DFT results

According to transition-state theory on optB88-vdW//r²SCAN+rVV10, butyl(dimethylamino)dimethylsilane adsorbed on amorphous SiO2 surface bearing 4.1 OH groups per nm² (1.45 nm² cell) (remark: not checked against measurements; one patch of a glass that a learned potential made; the slab has a lower form) has a Arrhenius activation energy of molecular desorption (250 °C) of 1.41 eV, a log10 of the rate constant of molecular desorption in s⁻¹ (150 °C) of 2.8, a log10 of the rate constant of molecular desorption in s⁻¹ (250 °C) of 6.1, a log10 of the rate constant of molecular desorption in s⁻¹ (350 °C) of 8.2 and a log10 of the rate constant of molecular desorption in s⁻¹ (450 °C) of 9.8. At the HSE06 on r²SCAN geometries level, an O atom (bonded to 2 In, 1 Ga and 1 Zn at 1.93 to 2.24 Å) in a-InGaZnO4 (cooling rate 3 K/ps) (defect-free, quenched sample 5) (remark: such values missed their lab check; a learned potential made the glass; the sign means little, as η is near 1) shows a quadrupole coupling C_Q of ¹⁷O of -2.05 MHz.